low-density non-crystalline InGaZnO₄ (mass density 5.53 g/cm³), Ga atom (bonded to 4 O; 3.44 Å from the defect) at an O vacancy (charge 0; the missing O was bonded to 3 In and 1 Ga; nearest metals In at 1.5 Å, Ga at 1.8 Å, In at 2.6 Å, In at 2.7 Å and Ga at 3.2 Å) by HSE06 on r2SCAN geometries (remark: such values missed their lab check; a learned potential made the glass; includes a lasting rearrangement of the glass) → ⁷¹Ga quadrupolar coupling constant C_Q -16.0 MHz